DFT results

crystal	symmetry	functional	remark	energy of mixing from CsPbI3 and CsGeI3 in the P4/mbm structure [meV/atom]
PbCs₂GeI₆	P4/m, #83	TPSS	doubtful: it includes the strain energy of another functional's geometry	8.348